DFT results

Compound & Symmetry & Case & Theory & Remark & Result \\
\hline
InGaZnO$_4$ & - & O recoil, layered, Ga/Zn-ordered structure, axes b < a < c, bonded to 2 Ga and 2 Zn, 182-atom cell at 0 K, kicked about 3° off the line of one of its bonds, away from that neighbour, 62° from pointing at a bonded neighbour, 102° from the c axis, on a line that passes 1.0 Å from the O atom 4.2 Å ahead, one trajectory after a recoil of 15.7 eV & r2SCAN molecular dynamics & may be off, as a trajectory didn't conserve energy well; may depend on the k-points and the cell's size & excess potential energy over the defect-free crystal at t = 2.45 fs 0.73 eV; excess potential energy over the defect-free crystal at t = 4.09 fs 1.57 eV; excess potential energy over the defect-free crystal at t = 5.75 fs 2.39 eV; excess potential energy over the defect-free crystal at t = 8.34 fs 3.36 eV; excess potential energy over the defect-free crystal at t = 12.9 fs 4.82 eV; excess potential energy over the defect-free crystal at t = 18.87 fs 7.43 eV \\
WS$_2$ & - & S recoil, 2H polytype, bonded to 3 W, 150-atom cell at 0 K, at r2SCAN+rVV10's lattice, kicked along [-0.11 -0.89 1 -0.55], 104° from pointing at a bonded neighbour, on a line that passes 1.1 Å from the S atom 4.7 Å ahead, one trajectory after a recoil of 15.7 eV & HSE06 on r2SCAN geometries & not checked against measurements & trajectory maximum of E$_{pot}$ − E$_{pot}$(perfect crystal) 12.90 eV \\
SiO$_2$ & - & O recoil, α-quartz structure, bonded to 2 Si, 180-atom cell at 0 K, kicked about 3° off the line of one of its bonds, towards that neighbour, 3° from pointing at a bonded neighbour, 71° from the c axis, on a line that passes 0.1 Å from the Si atom 1.6 Å ahead, one trajectory after a recoil of 51.4 eV & PBEsol on r2SCAN geometries & not checked against measurements; the pseudopotentials are a few % off in the closest collision & trajectory maximum of E$_{pot}$ − E$_{pot}$(perfect crystal) 35.16 eV \\
ordered In$_{0.5}$Ga$_{0.5}$As & - & Ga recoil, CuAu-ordered zinc blende structure, bonded to 4 As, 144-atom cell at 0 K, kicked along [-0.61 -1 0.69], 12° from pointing at a bonded neighbour, on a line that passes 0.5 Å from the As atom 2.4 Å ahead, one trajectory after a recoil of 15.7 eV & PBEsol on r2SCAN geometries & not checked against measurements & trajectory maximum of E$_{pot}$ − E$_{pot}$(perfect crystal) 11.17 eV \\
SiC & P63mc & recoiling C atom, 4H polytype, on one of the polytype's inequivalent sites, bonded to 4 Si, 192-atom cell at 0 K, kicked about 3° off the line of one of its bonds, away from that neighbour, 68° from pointing at a bonded neighbour, 112° from the c axis, on a line that passes 1.6 Å from the Si atom 3.2 Å ahead, one trajectory after a recoil of 22.6 eV & r2SCAN molecular dynamics & - & excess potential energy over the defect-free crystal at t = 2.36 fs 1.64 eV; excess potential energy over the defect-free crystal at t = 3.55 fs 3.02 eV; excess potential energy over the defect-free crystal at t = 4.77 fs 4.52 eV; excess potential energy over the defect-free crystal at t = 7.33 fs 8.03 eV; excess potential energy over the defect-free crystal at t = 10.92 fs 13.13 eV; excess potential energy over the defect-free crystal at t = 16.38 fs 15.89 eV \\
Si$_2$N$_2$O & - & Si recoil, sinoite structure, axes c < b < a, bonded to 3 N and 1 O, 200-atom cell at 0 K, kicked along [-1 -0.34 0.94], 36° from pointing at a bonded neighbour, on a line that passes 0.9 Å from the N atom 3.8 Å ahead, one trajectory after a recoil of 32.6 eV & r2SCAN & not checked against measurements & trajectory maximum of E$_{pot}$ − E$_{pot}$(perfect crystal) 25.88 eV \\
Sb$_2$Te$_3$ & - & Te recoil, tetradymite structure, bonded to 3 Sb, 140-atom cell at 0 K, at r2SCAN+rVV10's lattice, kicked along [-1 0.34 0.66 -0.45], 100° from pointing at a bonded neighbour, on a line that passes 1.7 Å from the Te atom 3.5 Å ahead, one trajectory after a recoil of 17.2 eV & r2SCAN molecular dynamics & - & excess potential energy over the defect-free crystal at t = 7.4 fs 0.27 eV; excess potential energy over the defect-free crystal at t = 11.86 fs 0.61 eV; excess potential energy over the defect-free crystal at t = 16.37 fs 1.03 eV; excess potential energy over the defect-free crystal at t = 23.24 fs 1.76 eV; excess potential energy over the defect-free crystal at t = 35.16 fs 3.70 eV; excess potential energy over the defect-free crystal at t = 51.6 fs 7.72 eV \\
GaSb & F$\bar{4}$3m & Sb recoil, bonded to 4 Ga, 144-atom cell at 0 K, kicked about 3° off [111], 68° from pointing at a bonded neighbour, on a line that passes 2.3 Å from the Ga atom 4.5 Å ahead, one trajectory after a recoil of 11.9 eV & PBEsol on r2SCAN geometries & not checked against measurements & trajectory maximum of E$_{pot}$ − E$_{pot}$(perfect crystal) 8.58 eV \\
AlAs & F$\bar{4}$3m & As recoil, bonded to 4 Al, 144-atom cell at 0 K, kicked about 3° off [110], 33° from pointing at a bonded neighbour, on a line that passes 0.2 Å from the As atom 4.0 Å ahead, one trajectory after a recoil of 32.6 eV & r2SCAN molecular dynamics & - & excess potential energy over the defect-free crystal at t = 59.97 fs 16.04 eV; excess potential energy over the defect-free crystal at t = 89.89 fs 20.68 eV; excess potential energy over the defect-free crystal at t = 134.5 fs 22.42 eV; excess potential energy over the defect-free crystal at t = 202.79 fs 23.57 eV; excess potential energy over the defect-free crystal at t = 302.63 fs 20.27 eV; excess potential energy over the defect-free crystal at t = 452.71 fs 19.86 eV \\
AlSb & F$\bar{4}$3m & Al recoil, bonded to 4 Sb, 144-atom cell at 0 K, kicked about 3° off [111], 3° from pointing at a bonded neighbour, on a line that passes 0.1 Å from the Sb atom 2.7 Å ahead, one trajectory after a recoil of 13.1 eV & RPBE on r2SCAN geometries & not checked against measurements & trajectory maximum of E$_{pot}$ − E$_{pot}$(perfect crystal) 11.16 eV \\
GaP & F$\bar{4}$3m & P recoil, bonded to 4 Ga, 144-atom cell at 0 K, kicked along [-0.08 -1 -0.75], 33° from pointing at a bonded neighbour, on a line that passes 0.6 Å from the P atom 3.8 Å ahead, one trajectory after a recoil of 20.6 eV & HSE06 on r2SCAN geometries & not checked against measurements & trajectory maximum of E$_{pot}$ − E$_{pot}$(perfect crystal) 16.73 eV \\
HfO$_2$ & - & Hf recoil, monoclinic baddeleyite structure, axes a < b < c, β = 99°, bonded to 7 O, 192-atom cell at 0 K, kicked along [-0.66 0.46 -1], 10° from pointing at a bonded neighbour, on a line that passes 0.4 Å from the O atom 2.2 Å ahead, one trajectory after a recoil of 61.6 eV & r2SCAN molecular dynamics & - & excess potential energy over the defect-free crystal at t = 8.2 fs 6.19 eV; excess potential energy over the defect-free crystal at t = 12.43 fs 11.41 eV; excess potential energy over the defect-free crystal at t = 18.92 fs 15.42 eV; excess potential energy over the defect-free crystal at t = 28.21 fs 26.51 eV; excess potential energy over the defect-free crystal at t = 42.82 fs 29.57 eV; excess potential energy over the defect-free crystal at t = 61.91 fs 30.71 eV \\
WSe2 & - & recoiling W atom, 2H polytype, bonded to 6 Se, 150-atom cell at 0 K, at r2SCAN+rVV10's lattice, kicked about 3° off [-1010], 38° from pointing at a bonded neighbour, on a line that passes 1.6 Å from the W atom 2.9 Å ahead, one trajectory after a recoil of 42.8 eV & RPBE on r2SCAN geometries & not checked against measurements & trajectory maximum of E$_{pot}$ − E$_{pot}$(perfect crystal) 30.70 eV \\
BN & F-43m & recoiling N atom, bonded to 4 B, 184-atom cell at 0 K, kicked along [0.75 0.4 1], 54° from pointing at a bonded neighbour, on a line that passes 0.9 Å from the N atom 2.4 Å ahead, one trajectory after a recoil of 32.6 eV & r2SCAN molecular dynamics & - & excess potential energy over the defect-free crystal at t = 2.66 fs 4.50 eV; excess potential energy over the defect-free crystal at t = 3.74 fs 7.71 eV; excess potential energy over the defect-free crystal at t = 5.46 fs 12.66 eV; excess potential energy over the defect-free crystal at t = 8.05 fs 18.73 eV; excess potential energy over the defect-free crystal at t = 12.15 fs 21.36 eV; excess potential energy over the defect-free crystal at t = 17.72 fs 20.90 eV \\
AlF$_3$ & - & Al recoil, α-AlF3 structure, bonded to 6 F, 176-atom cell at 0 K, kicked about 3° off [0001], 52° from pointing at a bonded neighbour, on a line that passes 1.4 Å from the F atom 1.1 Å ahead, one trajectory after a recoil of 9.09 eV & r2SCAN & not checked against measurements & trajectory maximum of E$_{pot}$ − E$_{pot}$(perfect crystal) 7.57 eV \\